* bulk diffusion of Si in Mo: DFT (PBEsol) (remark: the same calculation in r2SCAN missed its lab check) migration energy of the substitutional silicon–molybdenum vacancy complex 1.24 eV